First-principles data

| compound | symmetry | case | theory | remark | result |
|---|---|---|---|---|---|
| α-cristobalite SiO₂(101) with a single-silanol density of 4.9 nm⁻² | - | band of the symmetric C-H stretch of CH2 bonded to C and Zn (one mode per cell) at the reacting site after the step Hf-O-H* + ZnEt2 → Hf-O-ZnEt* + C2H6 (earlier: HfCl4 binds at O-H and loses Cl as HCl, then H2O replaces the grafted group's Cl with OH, releasing HCl (three times)), simulation cell of 1.6 nm² | PBEsol | such values missed their lab check in r2SCAN+rVV10; another conformer than in r2SCAN+rVV10; the product may have lower forms | harmonic wavenumber 2951 cm-1 |
| OH-terminated α-Al₂O₃(0001) with 15.3 bridging OH nm⁻² | - | band of the Al-O stretch of OH bonded to two Al (the higher in wavenumber of 2 such; one mode per cell) at the reacting site after the step O-SiMe3* + TiCl4 → O-TiCl3* + SiMe3Cl (earlier: SiMe3(NMe2) binds at O-H and loses NMe2 as HNMe2), simulation cell of 1.4 nm² | rev-vdW-DF2 | such values missed their lab check in r2SCAN+rVV10; the product may have lower forms; less sure, as it couples to atoms that were held | harmonic wavenumber 685 cm-1 |
| 4H-silicon carbide | - | carbon-carbon pair (C_{Si}–C_{Si}), 4H polytype, charge +1, C1 symmetry, local vibrational mode: the 2nd highest of 5 | PBEsol at r2SCAN's lattice | may lie within the host's longitudinal optical band | harmonic wavenumber 992 cm-1 |
| Ru(0001) surface with a (2×2) overlayer of O in hcp hollows at 0.25 ML coverage | - | band of the antisymmetric deformation of CH3 bonded to N (mixed with the umbrella of CH3 bonded to N; the highest in wavenumber of 3 such; one mode per cell) at the reacting site after the step SiMe3(NMe2) → SiMe3* + NMe2*, simulation cell of 1.0 nm² | rev-vdW-DF2 | such values missed their lab check in r2SCAN+rVV10; the product may have lower forms | harmonic wavenumber 1490 cm-1 |
| magnesium oxide | - | nitrogen-lithium pair (N_{O}–Li_{Mg}), charge +3, Cs symmetry, local vibrational mode: the 2nd highest of 3, an asymmetric O-N-O stretch | HSE06 at r2SCAN's lattice | its lab check passed, but had no case like this | harmonic wavenumber 975 cm-1 |
| indium phosphide | - | phosphorus-magnesium pair (P_{In}–Mg_{In}), charge 0, C1 symmetry, local vibrational mode: the 2nd highest of 12 found about its light atoms | PBEsol at r2SCAN's lattice | further local modes may be missing | harmonic wavenumber (64-site cell, one k-point) 366 cm-1 |
| IGZO | P2/m | oxygen-aluminum pair (Oᵢ–Al_{Ga}), Ga and Zn ordered in rows, charge -2, C1 symmetry, further mode above the host's phonon bands: the 3rd highest of 4, largest on an O with 1 Ga, 2 Zn and 1 In as neighbours | r2SCAN | the structure may be metastable in r2SCAN | harmonic wavenumber 746 cm-1 |
| bare Mo(110) surface | - | band of the symmetric Mo-O stretch of OH bonded to three Mo (one mode per cell) at the reacting site before the step OH* → O* + H* (earlier: OH is adsorbed alone), simulation cell of 1.1 nm² | PBEsol | such values missed their lab check in r2SCAN+rVV10 | harmonic wavenumber 456 cm-1 |
| cubic indium oxide | - | oxygen-titanium pair (Oᵢ–Ti_{In}), charge -1, C1 symmetry, local vibrational mode: the 3rd highest of 4 | RPBE at r2SCAN's lattice | its lab check passed, but had no case like this | harmonic wavenumber 680 cm-1 |
| Ge(100)-(2×1), with one H on each dimer atom | - | gain peak (mostly the umbrella of CH3 bonded to N) in the infrared difference spectrum (after less before, reacting groups only, field normal to the surface, 20 cm-1 line width) of the step Ge-H* + SiMe3(NMe2) → Ge-NMe2* + SiHMe3, 1.3 nm² cell | r2SCAN+rVV10 | the product may have lower forms | harmonic wavenumber 1447 cm-1 |
| otherwise H-covered Si(110) | - | band of the Si-H stretch of SiH bonded to three Si (2 modes per cell) beside the reacting site before the step SiH2Cl2(g) → SiH2Cl* + Cl* (at two bonded surface atoms (bare Si and bare Ge)), 1.3 nm² cell | rev-vdW-DF2 | - | harmonic wavenumber (intensity-weighted mean) 2065 cm-1 |
| bare Ir(111) | - | band of the Hf-N stretch of N bonded to two C and Hf (mixed with the rock of CH3 bonded to N; one mode per cell) at the reacting site after the step Hf(NMe2)4 → Hf(NMe2)3* + NMe2*, 1.0 nm² cell | rev-vdW-DF2 | such values missed their lab check in r2SCAN+rVV10; the product may have lower forms | harmonic wavenumber 508 cm-1 |
| hexagonal-phase La₂O₃(0001), bare | - | band of the rock of CH3 bonded to Si (mixed with the antisymmetric Si-C stretch of CH3 bonded to Si; the lower in wavenumber of 2 such; 2 modes per cell) at the reacting site after the step SiMe3(NMe2) → SiMe3* + NMe2*, simulation cell of 1.2 nm² | r2SCAN+rVV10 | such values missed their lab check in r2SCAN+rVV10; the product may have lower forms | harmonic wavenumber (intensity-weighted mean) 751 cm-1; harmonic wavenumber with D in place of H 619 cm-1 |
| 2H-tungsten disulfide | P6₃/mmc | niobium-nitrogen pair (Nb_{W}–N_{S}), 2H polytype, at the measured lattice, charge 0, Cs symmetry, local vibrational mode: the highest of 5 | PBEsol | - | harmonic wavenumber 622 cm-1 |
| 2H-WSe2 | P63/mmc | O on Se's site next to P on Se's site, 2H polytype, at the measured lattice, charge 0, C1 symmetry, local vibrational mode: the highest of 7 | HSE06 | - | harmonic wavenumber 533 cm-1 |
| baddeleyite-type hafnium oxide | - | hydrogen-tungsten pair (Hᵢ–W_{Hf}), charge 0, C1 symmetry, local vibrational mode: the 3rd highest of 3, a bend or wag of H across its bond to W | PBEsol at r2SCAN's lattice | - | harmonic wavenumber 1011 cm-1 |
| alpha-SnO | P4/nmm | N on O's site next to interstitial H, charge 0, C1 but nearly Cs symmetry, local vibrational mode: the 3rd highest of 4, a bend or wag of H across its bond to N | HSE06 at r2SCAN's lattice | - | harmonic wavenumber 658 cm-1 |
| gallium nitride | - | fluorine-oxygen pair (Fᵢ–O_{N}), charge 0, Cs symmetry, local vibrational mode: the highest of 5, mostly of atoms other than the defect's O and F | PBEsol at r2SCAN's lattice | may lie within the host's longitudinal optical band | harmonic wavenumber (72-site cell, one k-point) 758 cm-1 |
| bare Rh(111) surface | - | band of the rock of CH3 bonded to two Rh (the lower in wavenumber of 2 such; one mode per cell) at the reacting site before the step Me* + H* → CH4 (earlier: CH4 dissociates at a bond to H), simulation cell of 1.0 nm² | r2SCAN+rVV10 | such values missed their lab check in r2SCAN+rVV10 | harmonic wavenumber 621 cm-1; harmonic wavenumber with D in place of H 457 cm-1 |
| cubic scandium oxide | Ia3̄ | vacancy-aluminum pair (V_{Sc}–Al_{Sc}), charge 0, C1 symmetry, local vibrational mode: the 2nd highest of 2 found about its light atoms, mostly of atoms other than the defect's Al and O | RPBE at r2SCAN's lattice | its lab check passed, but had no case like this; may lie within the host's longitudinal optical band | harmonic wavenumber 712 cm-1 |
| diamond(111) with one C–H bond at each surface C atom | - | band of the C-H stretch of CH bonded to three C (the lower in wavenumber of 2 such; one mode per cell) at the reacting site after the step C-H* + Hf(NMe2)4 → C-Hf(NMe2)3* + HNMe2, simulation cell of 0.9 nm² | rev-vdW-DF2 | the product may have lower forms | harmonic wavenumber 2771 cm-1 |
| β-Si3N4(0001) with 6.0 NH2 and 6.0 NH per nm² | - | band of the symmetric N-H stretch of NH2 bonded to Hf (the higher in wavenumber of 2 such; one mode per cell) at the reacting site before the step N-HfCl(NH2)2* + NH3 → N-Hf(NH2)3* + HCl (earlier: HfCl4 binds at N-H and loses Cl as HCl, then NH3 replaces the grafted group's Cl with NH2, releasing HCl (twice)), 1.5 nm² cell | PBEsol | such values missed their lab check in r2SCAN+rVV10 | harmonic wavenumber 3403 cm-1 |
| zinc-blende GaP | F-43m | Si on Ga's site next to Si on Ga's site, charge 0, Cs symmetry, local vibrational mode: the 6th highest of 6, in a phonon gap | r2SCAN | its lab check passed, but had no case like this; the structure may be metastable in r2SCAN | harmonic wavenumber 269 cm-1; harmonic wavenumber (³⁰Si in place of ²⁸Si at both of the defect's Si) 268 cm-1 |
| bare Cu(100) | - | band of the rock of CH3 bonded to N (mixed with the antisymmetric N-C stretch of CH3 bonded to N; the 4th highest in wavenumber of 4 such; one mode per cell) at the reacting site after the step SiMe3(NMe2) → SiMe3* + NMe2*, 1.0 nm² cell | PBEsol | such values missed their lab check in r2SCAN+rVV10; the product may have lower forms | harmonic wavenumber 999 cm-1 |
| cubic Y2O3 | Ia-3 | Al on Y's site next to Ge on Y's site, charge +1, C1 symmetry, local vibrational mode: the only one found about its light atoms, mostly of atoms other than the defect's Al | PBEsol at r2SCAN's lattice | its lab check passed, but had no case like this; may lie within the host's longitudinal optical band | harmonic wavenumber 606 cm-1 |
| CuAu-type In₀.₅Ga₀.₅As | - | hydrogen-vacancy pair (Hᵢ–V_{In}), In and Ga in alternate (001) planes (the real alloy is mostly random), charge -2, Cs symmetry, local vibrational mode: the 3rd highest of 3, a bend or wag of H across its bond to As | r2SCAN | - | harmonic wavenumber 500 cm-1; harmonic wavenumber (64-site cell, one k-point) 500 cm-1; harmonic wavenumber (D in place of the defect's H) 361 cm-1 |
| zinc-blende GaAs | F-43m | interstitial N, charge -1, Cs symmetry, local vibrational mode: the 2nd highest of 3 | HSE06 at r2SCAN's lattice | - | harmonic wavenumber (64-site cell, one k-point) 624 cm-1 |